Computed values

According to PBE, the (010) surface of CoPd₂Ni₃ in No. 38 (film 7.5 angstroms in thickness) has a work function of 4.87 eV.
According to PET-MAD-S 1.6 (machine-learned potential), ZrTaN₂ in No. 12 has an energy of formation of -1.62 eV per atom.
According to LDA, a neutral Si antisite on the C site in Ge₃Si₂C in No. 156 (pure-element reservoirs, 24-atom supercell) (remark: doubtful: it includes the strain energy of another functional's geometry) has a defect formation energy of -2.81 eV.
At the r2SCAN level, a thin (010)-oriented layer of NaO₂ (approx. thickness 8 Å, C instead of the outermost O) shows a density of states within about 0.2 eV of the Fermi level of 0.264 states/eV per atom.
At the HSE06 level, the (112̄0) surface of ordered Cd₀.₅Hg₀.₅Se in No. 156 (film 4.4 angstroms in thickness) shows an electron affinity of 3.74 eV.
According to PBE+D3(BJ), a freestanding sheet of TiSSe in No. 186 (1 layer thick) has an energy of formation of -1.03 eV per atom.
At the r²SCAN0 level, the (010) surface of CoP₂ in No. 14 (film 11.1 angstroms in thickness) (remark: doubtful: the step to a band edge, which was taken from another method's bands, may not hold here) shows an electron affinity of 4.80 eV.
At the revPBE level, bcc In (remark: doubtful: the k-mesh, or the interpolation on it, may be too coarse) shows a density of states within about 0.4 eV of the Fermi level of 0.562 states/eV per atom.
According to MACE-MPA-0 (machine-learned potential), the (110) surface of galena (PbS) (film 8.3 angstroms in thickness) has a surface energy of 0.21 J/m².
According to PBEsol, Zr₆CN₅ in No. 10 has a lattice constant a of 4.565 Å, a lattice constant b of 4.580 Å and a lattice constant c of 7.237 Å.
At the PBEsol level, Tl₂SrPbI₆ in No. 12 shows an energy of formation of -1.11 eV per atom.
At the LDA level, Ca₃Ag₃SbP₂ in No. 189 shows an energy of formation of -0.81 eV per atom.
At the MACE-MPA-0 (machine-learned potential) level, Sr2ZrSnO6 in I4/m shows a volume of 14.0 Å³ per atom.
According to WC, the (11-20) surface of Li2TaNbO6 in R-3 (10.4 Å film) (remark: doubtful: the cells may differ in a second way, such as a distortion that only some of them made, so their differences needn't come from the stated change) has an ionization potential of 6.78 eV.
According to PBEsol, neutral interstitial As in proustite Ag₃AsS₃ (pure-element reservoirs, 28-atom supercell) has a defect formation energy of 0.92 eV.
At the HSE06 level, In3Al3PAs5 in Pmm2 shows a calculated widest gap near the Fermi level of 1.303 eV and a calculated gap between filled and empty levels of 1.303 eV.